Computed values

Task: estimate the rev-vdW-DF2 result for the reaction Mo(PhEt)2* + O* → Mo(PhEt)* + cyclo[C(CH2CH3)(O)CHCHCHCHCH]* on Mo(321) precovered with 7.8 O per nm² (1.67 nm² cell, PhEt: ethylbenzene) (remark: this method missed its lab check on clean surfaces' barriers; a pose with a barely broken bond is lower; an adsorbate's ring lies on the surface, and has nearly left its metal; an adsorbed state may be short-lived; the layer rearranges into a higher form than its reference, and a lower one may exist; the barrier may be far too high, as the path may not begin at the reactant's lowest pose; the path may rise further; the barrier may be too low, as DFT didn't follow the whole path; a lower path may have been missed; only an estimate, as no saddle converged).
Answer: reaction barrier referenced to the separately adsorbed reactants 4.35 eV